With PBEsol, we obtain for Al2InGaTe4 (space group I222) (remark: doubtful: the cell and its end members may not have kept one structure) a mixing energy relative to In3GaTe4 and Al3GaTe4 in the I-42m structure of -42.58 meV/atom.